Calculated properties

HSE predicts that a S–vacancy defect pair (S_O–V_O) in β-gallium sesquioxide in C2/m (on the O site with 3 Ga neighbours at a mean 1.91 Å and the O site with 3 Ga neighbours at a mean 1.87 Å, net spin 1 μB at charge +1 and 0 μB at charge 0, in a metastable form at charge +1) (remark: one charge is never the lowest (negative U); the host also self-traps holes; such barriers missed their lab check, and real ones can be far lower) has a hole capture barrier Eb (classical, CCD, initial charge state q = 0) of 0.29 eV and a Marcus hole-capture barrier, q = 0 of 0.13 eV.

LAK on r2SCAN geometries predicts that an O atom (bonded to 4 In; 3.19 Å from the defect) at interstitial H (charge +1; as a hydroxyl; nearest metals In at 2.3 Å, Ga at 2.4 Å, Ga at 2.7 Å, In at 3.0 Å and In at 3.2 Å) in a-In-Ga-O (cation ratio In:Ga = 2:1) (remark: such values missed their lab check; a learned potential made the glass) has a nuclear quadrupole coupling constant C_Q of ¹⁷O of -2.64 MHz.

RPBE gives an unsaturated bond on a Si atom bonded to three O atoms, close to the interface of SiO2 on Si0.5Ge0.5(001) strained to match Si (3.6 Å into the amorphous SiO2 from interface 2, total charge 0, reaction: Si• + NH3 → Si-NH2 + H) (remark: one path at one site in one model; the bonds that change differ from those named; an end point may not be fully relaxed; more than one step, with one saddle converged; the products have a lower arrangement; no saddle lies above both ends; not checked against measurements) an activation energy of the reverse reaction of 0.00 eV.

PBEsol on r2SCAN geometries predicts that Mg diffusing by the vacancy mechanism in IrAl in Pm-3m (on Ir's site, paired with a vacancy of Ir) (remark: not checked against measurements; an upper bound; activation energies built on it missed their lab check) has a 3D migration barrier of 4.88 eV and a highest transition-state energy among the impurity hops, referenced to the ground-state impurity–vacancy complex of 1.49 eV.

r2SCAN on HSE06 geometries predicts that a La–H defect pair (La_Zr–H_i) in zircon-type ZrSiO4 (charge -1, spin 1/2, about C1 symmetry, nucleus: Si with 4 O at 1.59 to 1.68 Å, 3.94 Å from the atom with the most spin) (remark: this charge is never the stable one; the isotropic part lacks core polarization) has an isotropic HFCC of ²⁹Si of -5.62 MHz and a ²⁹Si anisotropic hyperfine parameter b (with A∥ = a + 2b) of -0.41 MHz.

PBEsol+SOC + Landauer transport predicts that interstitial C at the asymmetric 52.2° grain boundary (3 -4 0)/(2 -11 10) (Σ75) in fcc Ir (site ranked 19 of 160 from the most stable by a learned potential, 0.9 solute atoms per nm²) (remark: the same calculation in r2SCAN missed its lab check on pure metals' clean boundaries) has a ΔRA relative to the clean boundary of 0.026 fΩ m², an AR of 0.637 fΩ m², a ⟨R⟩ for electrons impinging from the (3 -4 0) grain of 55.5 %, a ⟨R⟩ for electrons impinging from the (2 -11 10) grain of 54.9 % and a Landauer–Büttiker conductance per unit area of 0.8664 ×10¹⁵ S/m².

HSE06-D3(BJ)//r2SCAN+rVV10 predicts that the etch step (*Ge)2GeI2 → the surface without it + GeI2(g) (GeI2 leaving; once the site has reacted with 1 HI) on H-terminated Ge(111) with one H per top-layer Ge atom (1.25 nm² cell) (remark: r2SCAN+rVV10 missed its lab check on desorption; the product is barely a minimum) has a desorption energy (E_des) of the gas-phase product of 0.98 eV.

r²SCAN predicts that P at the O position in alpha-quartz silicon(IV) oxide (charge +1, C1 symmetry) (remark: the ground state's spin is unsure) has a ⟨d(P–Si)⟩ over 2 Si neighbors of the defect P of 2.216 Å and a net spin magnetic moment of 2 μ_B.

ωB97M-V//ωB97X-D3(BJ) gives SiCl4 + CH3SH → SiCl3SCH3 + HCl (gas-phase protonolysis) (remark: this method missed its lab check on activation energies) an activation enthalpy ΔH‡ at 298 K for the singlet pathway from isolated reactants of 130.4 kJ mol⁻¹.

r²SCAN predicts that niobium disilicide in P6222 (C40 structure, in tension along [0001], other stresses relaxed) has a length of the most stretched Si–Si bond at 0% tensile strain of 2.557 Å, a length of the most stretched Si–Si bond at 1% tensile strain of 2.576 Å, a length of the most stretched Si–Si bond at 2.5% tensile strain of 2.605 Å, a length of the most stretched Si–Si bond at 5% tensile strain of 2.654 Å, a length of the most stretched Si–Si bond at 7.5% tensile strain of 2.702 Å and a length of the most stretched Si–Si bond at 10% tensile strain of 2.750 Å.

r2SCAN molecular dynamics predicts that the recoil ejection of AlO from the surface of initially adsorbate-free Al(111) slab with O added at an areal density of 3.6 nm⁻² (kick along the outward normal to the group AlO as a whole with ligands that it shared with its neighbours, which has 6 Al-Al, 1 Al-O and 2 O-Al bonds to the surface and whose Al lies 0.61 Å below the highest atom, 0.83 nm² cell at 0 K, one trajectory after a recoil of 12.33 eV) has a change in AlO height from 0 to 7.28 fs of 0.530 Å, a change in AlO height from 0 to 14.6 fs of 1.04 Å, a change in AlO height from 0 to 22.01 fs of 1.51 Å, a change in AlO height from 0 to 31.16 fs of 2.04 Å, a change in AlO height from 0 to 40.97 fs of 2.54 Å and a change in AlO height from 0 to 51.33 fs of 3.02 Å.

rev-vdW-DF2 gives the band of the bend of SiH bonded to Ge and two Si (2 modes per cell) beside the reacting site before the step Si2H6(g) → Si2H5* + H* (at two bonded surface atoms (bare Ge and bare Ge)) on otherwise H-terminated Si(110) (1.3 nm² cell) an intensity-weighted mean harmonic frequency of 595 cm-1.

ωB97M-V//ωB97X-D3(BJ) predicts that the gas-phase ion-pair formation e⁻ + Ir(iPr-amd)(C2H4) → Ir(C2H4)⁻ + iPr-amd⁺ (rearranged) + e⁻ (iPr-amd: N,N'-diisopropylacetamidinato) (remark: not checked against measurements; a ground state's spin is unsure; spin-contaminated) has a 0 K thermochemical threshold energy of 8.76 eV.

r2SCAN ΔSCF on HSE06 geometries predicts that a Si atom (bonded to 4 N at 1.70 to 1.80 Å; 1.8 Å from the defect's centre; 2.6 Å into the amorphous Si3N4 from the interface at the Ga face (0001) of GaN) at an N dangling bond (backed by two Si) (charge -1; 3.2 Å into the amorphous Si3N4 from the interface at the Ga face (0001) of GaN) in a stack of slab of GaN with Si3N4-covered polar faces (remark: atoms' shifts narrowly missed their lab check; one small model of the interface; the defect has rebonded away from its first site; the frozen core made Si's shifts 12% too large in test molecules) has a Si 2p core-electron binding energy shift (ΔCEBE), zeroed at the interior average of the amorphous Si3N4 film without the defect of -0.64 eV.

LC-ωPBE-D3(BJ)/SMD//B3LYP-D4 gives aqueous-phase Si–F bond cleavage by H2O in a Si(SiH3)3–F cluster representing silicon after halogen etching (1 further explicit water, in pure water, direct path with no adduct) (remark: this method missed its lab check; the change with temperature is unreliable) a log10 k (Eyring, per bond, k in s⁻¹, 80 °C, pure water) of -3.5 and a log10 k (Eyring, per bond, k in s⁻¹, 160 °C, pure water) of -1.9.

RPBE//rev-vdW-DF2 predicts that SiH3 adsorbed on Ru/Si-terminated CsCl-type RuSi(110) precovered with 16.5 Ru per nm² (0.97 nm² cell) (remark: the same calculation in rev-vdW-DF2 missed its lab check on clean surfaces; the program warned about an electronic state) has a formation energy referenced to gas-phase SiH4 and H2 of -1.64 eV and a coverage-induced change in adsorption energy from the clean surface (positive if weaker) of -0.83 eV.

optB86b-vdW on r2SCAN geometries predicts that dissolved Ag in VN in P-6m2 (rich limits set by the pure elements or spontaneous vacancies, ignoring other compounds) (remark: not checked against measurements; this route is in doubt) has an equilibrium interstitial diffusion activation energy Q in the V-rich limit, measured from its lowest-energy site of 9.47 eV and an equilibrium interstitial diffusion activation energy Q in the N-rich limit, measured from its lowest-energy site of 12.20 eV.

r2SCAN on HSE06 geometries gives a Mg–Cu defect pair (Mg_Hf–Cu_i) in baddeleyite-type hafnium(IV) oxide (charge 0, spin 1/2, about C1 symmetry, nucleus: O with 1 Cu at 1.90 Å, 2 Hf at 2.08 to 2.16 Å and 1 Mg at 2.27 Å, 1.9 Å from the atom with the most spin) (remark: in a test radical the isotropic part was over 25% off the all-electron value) a ¹⁷O hyperfine coupling (Axx + Ayy + Azz)/3 of -38.2 MHz and an anisotropic part b of the ¹⁷O hyperfine interaction (A∥ = a_iso + 2b) of -18.6 MHz.

HSE06 ΔSCF on r2SCAN+rVV10 geometries gives a C atom (in C12H29N3Ta; bonded to 2 H, N and C; one of 4 alike) of the adsorbed product of the step O-H* + Ta(NtBu)(NEt2)3 → O-Ta(NtBu)(NEt2)2* + HNEt2 on hydroxylated α-Al2O3(0001), with 15.3 bridging OH per nm² (coverage 0.73 per nm²) (remark: not checked against measurements; the product may have lower forms) a core-level C 1s binding-energy shift (relative to C bonded to 2 H, N and C in gaseous Ta(NtBu)(NEt2)3, a mean over 6 such atoms) of -1.59 eV.

r2SCAN with HSE06 band edges predicts that an interstitial Mo atom in ordered Mg0.125Zn0.875Se in F-43m (an ordered alloy, with the pure elements as reservoirs) (remark: a lower state may be missing; not checked against measurements) has a formation energy ΔEf with the Fermi level at the center of the bandgap of 3.75 eV and a favored charge state for the Fermi level at the gap center of 2 e.

transition-state theory on r2SCAN+rVV10 gives the reaction Si-O + H2S → Si-SH + H-O of one molecule with one Si-O bond in H-containing amorphous SiOCN (11 at.% H, simulated as Si40O40N18C10H14) (at one 1.61 Å bond picked as typical, with the attacked Si bonded to 2 O, 1 N and 1 C, and the leaving O to 2 Si at an angle of 152° to the bond) (remark: not checked against measurements; the glass is a bond-switching model; the attacked bond doesn't fully break; no tunnelling or back reaction) a decadic logarithm of the kinetic prefactor in s⁻¹ with the zero-point vibrational term at 25 °C of 12.2, a log10 rate coefficient (s⁻¹, molecule already at the bond, 400 °C) of -2.2, a log10(r/s⁻¹) for the per-bond rate r at 400 °C and an equilibrium gas pressure of 1 bar of -14.2, a decadic logarithm of the kinetic prefactor in s⁻¹ with the zero-point vibrational term at 400 °C of 12.4, a log10 rate coefficient (s⁻¹, molecule already at the bond, 900 °C) of 4.1 and a log10(r/s⁻¹) for the per-bond rate r at 900 °C and an equilibrium gas pressure of 1 bar of -6.0.

ωB97X-D3(BJ) gives the product complex of the gas-phase protolysis RuCp2 + CH3C(O)OH → Ru(CH3C(O)O)Cp + CpH (singlet) a molar entropy at 298 K and 1 bar referenced to the isolated reactants of -153.7 J/(mol K) and a net charge of the first reactant fragment from Hirshfeld population analysis of 0.24 e.

r2SCAN molecular dynamics gives the recoil ejection of MoO2 from the surface of monolayer of MoS2, then modified (S replaced by O: 2.9 per nm²) (kick along the outward normal to the group MoO2 as a whole with ligands that it shared with its neighbours, which has 4 Mo-S and 4 O-Mo bonds to the surface and whose Mo lies 1.66 Å below the highest atom, 1.40 nm² cell at 0 K, one trajectory after a recoil of 19.18 eV) a MoO2 center-of-mass kinetic energy along the surface normal at 9.85 fs of 15.19 eV, a MoO2 center-of-mass kinetic energy along the surface normal at 23.33 fs of 8.20 eV, a MoO2 center-of-mass kinetic energy along the surface normal at 38.95 fs of 6.07 eV, a MoO2 center-of-mass kinetic energy along the surface normal at 54.53 fs of 5.02 eV, a MoO2 center-of-mass kinetic energy along the surface normal at 75.9 fs of 3.56 eV and a MoO2 center-of-mass kinetic energy along the surface normal at 96.1 fs of 3.04 eV.

RPBE gives Co diffusion along the coincidence interface of Ru(0001) with β-Si3N4(0001) (matched at 25:3 surface cells, rotated by 30°, Si3N4 strained by 2.6% and 2.6%) (remark: the same calculation in r2SCAN missed its lab check; an idealized interface) a migration energy of the substitutional cobalt–ruthenium vacancy complex along [2-1-10] of 2.49 eV, a migration energy of the substitutional cobalt–ruthenium vacancy complex along [01-10] of 2.49 eV, a Co interstitial(cy) migration barrier along [2-1-10] of 1.64 eV and a Co interstitial(cy) migration barrier along [01-10] of 1.64 eV.

binary-encounter-Bethe (BEB) theory on G0W0 levels//ωB97X-D3(BJ) gives gaseous CoOI (name: iodooxocobalt) (remark: not checked against measurements) a maximum total electron ionization cross section σ_max of 9.98 Å² and an incident electron energy at maximum ionization cross section of 72 eV.

r2SCAN+rVV10 gives a freestanding anatase-phase (I41/amd) TiO2 nanosheet with (101) faces and 6 cation layers (2×1 cell, bare, doped with 1 Si for Ti per 39 Å² cell, dopants in the second cation layer) (remark: this method missed its lab check) a dopant segregation energy referenced to the film's central layers (negative when segregation is favoured) of -0.071 eV per Si.

LAK on r2SCAN geometries predicts that an In atom (bonded to 4 O; to 5 O without the defect; 2.70 Å from the defect) at interstitial H (charge -1; as a hydroxyl; nearest metals In at 2.7 Å, In at 2.7 Å, In at 2.9 Å, In at 3.3 Å and In at 3.3 Å) in a-In-Zn-O (cation ratio In:Zn = 5:1) (remark: such values missed their lab check, which had only other elements; a learned potential made the glass; metals trap two of the electrons, and in HSE06 such forms are almost never as stable as charge +1; includes a lasting rearrangement of the glass) has a QCC C_Q for In-115 of 221 MHz.

r2SCAN+rVV10 predicts that Si_Hf–V_O pair at the 180° (100) DW in polar o-phase Hf0.5Zr0.5O2 (Pca2_1) (with the tetragonal pattern reversed and the polar layers in register, cations ordered in planes that alternate along c, charge 0, defect at (0, 0, 0) and (0.25, -0.25, 0.25) of the non-polar parent's cell, 3-fold O site, one defect per 51 Å² of wall) has a smallest Si bond length, most stable domain-wall configuration of 1.68 Å, a Bader charge on Si at the lowest-energy domain-wall site of 1.98 e, a shortest Si bond length in the preferred domain of 1.66 Å and a Bader charge on Si in the energetically favoured domain of 3.30 e.

r2SCAN-D4//ωB97X-D3(BJ) gives the reactant complex of the gas-phase reaction Hf(MeCp)2(CH3)2 + Si(OH)(CH3)(OSiH3)2 → Hf(OSi(CH3)(OSiH3)2)(MeCp)2(CH3) + CH4 (singlet; second reactant: a molecular model of a silanol beside a methyl; surface modeled: a low-k organosilicate) (remark: not checked against measurements) a ΔH(298 K) relative to separated reactants of -25.8 kJ mol⁻¹.

LAK on r2SCAN geometries gives an O atom (bonded to 1 In and 3 Zn at 1.87 to 2.23 Å) in amorphous In-Zn oxide (In:Zn = 1:3) (defect-free, quenched sample 7) (remark: such values missed their lab check; a learned potential made the glass; the sign means little, as η is near 1) a nuclear quadrupole coupling constant C_Q of ¹⁷O of -2.55 MHz.

ωB97M-V/SMD//B3LYP-D4 gives the aqueous oxidation of the Ge-Ge bond of Ge(OGeH3)3-GeH3 (a cluster model of germanium under its native oxide) by HO2⁻ (3 further explicit waters, etchant at 1 mol/L, multistep oxidation) (remark: this method missed its lab check; probably too high, as this functional overestimates saddles with a long O-O bond; ωB97M-V's barriers for Ge and SiGe are far above those from measured etch rates) a ΔG‡(25 °C, largest rise from reactants or any earlier minimum) of 76.4 kJ mol⁻¹, a lg(k/s⁻¹) per bond from Eyring theory at 25 °C and c(etchant) = 1 mol/L of -0.6 and a base-10 logarithm of the second-order rate constant per bond in L/(mol·s) from the Eyring equation at 25 °C and infinite dilution of -0.6.

rev-vdW-DF2 gives BH2 adsorbed on Mo(321) precovered with 16.2 B per nm² (1.11 nm² cell) (remark: the search may have missed a lower arrangement of the layer) a total net Bader charge summed over the adsorbate atoms of -0.52 e, a work function shift upon adsorption of 0.00 eV and a largest harmonic frequency of the adsorbed species of 2498 cm-1.